- GaIn₃Cu₂ [P4̄m2], neutral V_In center (site 2 of 3), 24-atom supercell: DFT (r2SCAN) DOS near EF (about ±0.4 eV) 0.354 states/eV per atom
- AlTa₄Si [I422], Ti_Ta center, 1-in-16 replacement: DFT (PBEsol) DOS near EF (about ±0.4 eV) 0.613 states/eV per atom
- NbTaN₂ [P3̄m1]: WC DOS near EF (about ±0.4 eV) 0.293 states/eV per atom
- AuTi₂ [I4/mmm], neutral V_Au center, 27-atom supercell: DFT (r2SCAN) DOS near EF (about ±0.4 eV) 0.694 states/eV per atom
- MoTa₂Si₂C₅ [P3m1], Al_Si center (site 1 of 2), 1-in-8 replacement: r2SCAN+SOC DOS near EF (about ±0.4 eV) 0.379 states/eV per atom
- Al₄Co₂TaTi [Pmm2]: hybrid DFT (HSE06) DOS near EF (about ±0.4 eV) 0.263 states/eV per atom
- La4SbTe7 [P-4m2], neutral Te vacancy (site 5 of 5), 24-atom cell: rMS-RPBEl DOS near EF (about ±0.4 eV) 0.308 states/eV per atom
- Nb₅Te [C2/m], I_Te center, 1-in-4 replacement: mBEEF DOS near EF (about ±0.4 eV) 0.749 states/eV per atom